r²SCAN gives tetragonal intermetallic TiV4Al5 (P4/mmm, tetragonal) an elastic tensor component C11 of 266 GPa, an elastic tensor component C12 of 4.6 GPa, an elastic tensor component C13 of 70.4 GPa, an elastic tensor component C33 of 211 GPa, an elastic tensor component C44 of 130 GPa and an elastic tensor component C66 of 3.2 GPa.
r²SCAN predicts that monoclinic intermetallic La2ScGa (P21/m, monoclinic) has an average net Bader charge per La atom of 0.59 e, an average net Bader charge per Sc atom of 0.76 e and an average net Bader charge per Ga atom of -1.94 e.
r²SCAN+rVV10 gives Pb3HgI6Br2 (C2/m) a mean Bader atomic volume of lead of 26.4 Å^3, a mean Bader atomic volume of mercury of 23.2 Å^3, a mean Bader atomic volume of iodine of 48.4 Å^3 and a mean Bader atomic volume of bromine of 41.5 Å^3.
r²SCAN predicts that rhombohedral intermetallic Sr2Au6Ga3 (R-3c, rhombohedral) has a CIE L* of 83, a redness (a*) of 1, a b* value of 5 and a metric chroma C*_ab of 5.
r²SCAN predicts that tetragonal intermetallic Ca2MgRh2 (P4/mbm, tetragonal) has an interband contribution to ε_2 at 3 eV of 13 and an interband contribution to ε_2 at 5 eV of 3.9.
r²SCAN+U gives CaMgNiF6 (P-31c) a bandgap pressure coefficient α_P of 9.4 meV/GPa, a calculated change in band gap per unit volumetric strain of -0.78 eV, a calculated a_V (lowest direct gap) of -0.78 eV, a d ln μ/d ln V of the magnetic moment μ of -0.01 and an incompressibility K of 82.9 GPa.
r²SCAN predicts that monoclinic potassium thallium neptunium oxide K2Tl3NpO6 (C2/m, monoclinic) has a mean atomic volume of 19.1 Å3/atom.
r²SCAN+U predicts that triclinic Li4Co3OF11 (P1, triclinic) has a ΔH_f of -2.47 eV/atom.